[r2SCAN+rVV10] Ir(111), with a quarter layer of O in fcc hollows (2×2), surface Ir atom (bonded to 9 Ir, and to Co of the adsorbate; 1.2 Å below the adsorbate-free surface's top heavy atom) beside intact adsorbed CoCp(CO)2, coverage 0.98 per nm² (remark: at best metastable, as a reacted form is lower; a bond of the surface opens): shortest bond length Ir-Ir = 2.66 Å, longest bond length Ir-Ir = 2.76 Å, bond length Ir-Co (to the adsorbate) = 2.71 Å